Calculated properties

0.25 ML O(hcp)/Ru(0001)-(2×2), surface Ru atom (bonded to 9 Ru, and to Cl of the adsorbate; 1.2 Å below the adsorbate-free surface's top heavy atom) beside intact adsorbed BCl3, adsorbed at a surface density of 0.99 × 10¹⁴ per cm²; r²SCAN ΔSCF on r²SCAN+rVV10 geometries (remark: its lab check passed, but had no case like this; at best metastable, as a reacted form is lower); Fermi-referenced Ru 3d5/2 XPS binding energy calibrated to a single measured peak 279.59 eV; XPS chemical shift of Ru 3d5/2 from the substrate component -0.41 eV; Ru 3d5/2 initial-state shift vs. the substrate line -0.36 eV; Ru 3d5/2 XPS shift due to final-state effects, measured from the substrate's own peak -0.05 eV